DFT results

| Compound | Space group | Functional | Formation energy [eV per atom] |
|---|---|---|---|
| F₃O₃V₂ | P1 | r2SCAN+U | -2.67 |
| AmCsNb₂O₇ | Pmc2₁ | DFT-r2SCAN | -2.96 |
| Mg8Pd2Ga | Cm | DFT-r2SCAN | -0.33 |
| Ta5WRu4 | P4/mmm | DFT-r2SCAN | -0.33 |
| MgMoZr₂ | P4/mmm | DFT-r2SCAN | -0.01 |
| TlCePa2O8 | I-4m2 | DFT-r2SCAN | -3.26 |
| Cl₆Pb₂Pt | P2₁/c | r2SCAN+rVV10 | -1.16 |
| Fe₂IrPt | P4/mmm | DFT-r2SCAN | -0.28 |
| C₁₂H₁₂DyNaO₁₂ | C222₁ | r2SCAN+rVV10 | -0.99 |
| Sr2GaAlSe5 | Cmc21 | r2SCAN+rVV10 | -1.51 |
| Na₂Se₃Ti | C2/m | DFT-r2SCAN | -1.35 |
| TiNiSi-type LaPtSn | Pnma | DFT-r2SCAN | -1.15 |
| AlC₂GeMo₄ | P6̄m2 | DFT-r2SCAN | -0.10 |
| Ca4Ni3Bi8 | P-4m2 | r2SCAN+rVV10 | -0.45 |
| Ba2PtZn2 | C2/m | DFT-r2SCAN | -0.51 |
| Ba₂PaS₅Zn | Cmc2₁ | r2SCAN+rVV10 | -1.98 |
| Fe₃V₁₃ | Amm2 | DFT-r2SCAN | -0.05 |
| Br₅I₂Mn | I4 | r2SCAN+rVV10 | -0.41 |
| In₂S₃Sn₂ | C2/c | r2SCAN+rVV10 | -0.44 |
| CdCl₆CrNa | P3̄1c | r2SCAN+U+rVV10 | -1.54 |
| K4PuO4 | P-1 | r2SCAN+rVV10 | -2.11 |
| Y2ScAuN | P4/mmm | DFT-r2SCAN | -1.20 |
| Cu₃IrNi₁₂ | P4/mmm | DFT-r2SCAN | 0.04 |
| CoCuHfNi | Pmmm | DFT-r2SCAN | -0.21 |